Computed values

Mo3Co intermetallic (space group Pm-3n) was studied in PET-OMat-S (machine-learned potential), where its K0 equals 241 GPa.
HfNbTi2Si4 (space group Pmmm) was studied in PBEsol, where its a equals 3.623 Å, its unit-cell edge length b equals 4.456 Å, its lattice parameter c equals 7.572 Å, its mass density equals 6.514 g cm⁻³, its avg. NN distance rNN equals 2.593 Å and its minimum first-shell coordination distance d_min of Hf equals 2.685 Å.